Simulation summary

DD-r²SCANH gives lithium tetraborate (Li2B4O7) (Pmn2_1) a minimum direct energy gap less the fundamental gap with the dielectric-dependent hybrid DD-r²SCANH of 0.31 eV.